First-principles data

1. Pt5PdGe2Si [Pm]: GGA-PBEsol N(E) within ~0.2 eV of E_F 0.232 states/eV per atom
2. MoSi2C3 [P3m1], ε_biax = +1.5% in the (0001) plane, all other strains zero: r²SCAN N(E) within ~0.4 eV of E_F 0.325 states/eV per atom
3. CaIrS2O [Cmcm]: GGA-PBEsol volume 16 Å^3/atom
4. BaSrHf2O6 [P4/mmm], pressure: 3 GPa: r²SCAN electron effective mass 0.48 m0
5. Ga7N4P3 [R3m]: GGA-PBEsol lattice parameter a 3.456 angstrom, lattice parameter c 60.15 angstrom, density ρ 5.100 g/cm3, average nearest-neighbor distance ⟨d_NN⟩ 2.059 angstrom
6. SrCaW2S6 [P4/mmm]: GGA-PBEsol ΔH_f -0.9 eV per atom
7. ordered Si0.5Sn0.5 [I-4m2], pressure: 6 GPa: GGA-PBE N(E) within ~0.2 eV of E_F 0.386 states/eV per atom, avg. Fermi velocity v_F 12.72 10⁵ m/s
8. MnPt4 [I4/mmm]: PET-OMat-S (machine-learned potential) lowest zone-center optical phonon frequency (negative if imaginary) 57.09 cm-1
9. Fe3Co2Pt7 [P-4m2]: RPBE N(E) within ~0.4 eV of E_F 0.770 states/eV per atom, spin polarisation in the vicinity of the Fermi level -35.36 %, highest spin magnetic moment among all atomic sites 3.188 Bohr magnetons
10. H2FeO2, atomically thin sheet: r2SCAN+rVV10 ionization potential (IP) 1.3 eV
11. Na2OsSe4 [P-62m]: GGA-PBE ΔH_f -0.3 eV per atom
12. FePtPd2 [Fm-3m]: GGA-PBE N(E) within ~0.2 eV of E_F 0.787 states/eV per atom, avg. Fermi velocity v_F 3.096 10⁵ m/s, spin polarisation in the vicinity of the Fermi level -21.37 %, highest spin magnetic moment among all atomic sites 3.424 Bohr magnetons
13. AuCu3Sn4 [P2/m], +3% axial strain in the [100] direction: GGA-PBEsol distance from Au to its farthest first-shell neighbor 2.813 angstrom, average transverse strain -0.813 %
14. Rb4HgP2 [R-3m]: PET-OMAD-S (machine-learned potential) elastic stiffness coefficient c44 4.25 GPa, VRH Poisson's ratio 0.311, polycrystalline longitudinal sound velocity 2.580 km/s, v_t (polycrystal) 1.351 km/s, θ_D from elastic constants 132.9 K
15. 3R-molybdenum diselenide, biaxially strained by +2% in the (0001) plane: GFN1-xTB (tight binding) strain energy E_s 7.657 meV atom⁻¹, average in-plane stress (σ_xx + σ_yy)/2 (tensile > 0) 2.937 GPa
16. Sc2AlN3 [Immm]: GGA-PBE ΔH_f -1.6 eV per atom
17. Sc2AlGaO6 [R3], biaxially strained by +2.4% in the (0001) plane: GGA-PBE lattice parameter a 5.289 angstrom, lattice parameter c 13.43 angstrom, density ρ 4.327 g/cm3, average nearest-neighbor distance ⟨d_NN⟩ 1.979 angstrom, minimum first-shell distance around O 1.919 angstrom, distance from O to its farthest first-shell neighbor 2.212 angstrom
18. titanium aluminide [P4/nmm]: RPBE volume 17 Å^3/atom
19. Sr2NiTeO6 [P4/mcc]: r²SCAN (remark: not the ground state) N(E) within ~0.4 eV of E_F 0.127 states/eV per atom, spin polarisation in the vicinity of the Fermi level -37.93 %, highest spin magnetic moment among all atomic sites 1.591 Bohr magnetons
20. AuSbTe2 [R3m], ε_biax = -4.5% in the (11-20) plane, all other strains zero: GGA-PBE (remark: doubtful) strain energy E_s 50.21 meV atom⁻¹
21. TiNbC2 [P4/mmm], at 3 GPa: GGA-PBE (remark: without LO-TO splitting) highest optical phonon frequency at Γ 604 cm-1
22. MgCuO2 [P21/m]: r²SCAN shortest interatomic distance involving Cu 1.954 angstrom
23. CdZnO2 [R3m]: DFT-LDA volume 13 Å^3/atom
24. WTiS3Se [P3m1], pressure: 6 GPa: r2SCAN+rVV10 theoretical VBM–CBM gap 0.0 eV